Computed values

crystal; space group; functional; remark; highest phonon wavenumber at q = 0 (without LO–TO splitting) [cm⁻¹]
monoclinic Cu1 H12 I4 N4; C2/m, monoclinic; r2SCAN+rVV10; without LO-TO splitting; 3474
monoclinic FeC₆O₂N₆H₈; C2/m, monoclinic; r2SCAN+rVV10; "has imaginary modes; without LO-TO splitting"; 3280
Ce(IO3)4; P42/n; r2SCAN+rVV10; without LO-TO splitting; 827
monoclinic Cs₃NpO₄(OH)₂·3H₂O; C2/c, monoclinic; DFT (r2SCAN); without LO-TO splitting; 3713
Mg2FeNbO6; R3; r2SCAN+U; without LO-TO splitting; 775
tetragonal Bi1 Cr1 O6 Sn1; P4₂nm, tetragonal; r2SCAN+U; without LO-TO splitting; 725
cubic N4 Ti1 W3; Pm3̄m, cubic; DFT (r2SCAN); "has imaginary modes; without LO-TO splitting"; 425
rhombohedral Al1 N1 Ti2; R3m, rhombohedral; DFT (r2SCAN); without LO-TO splitting; 601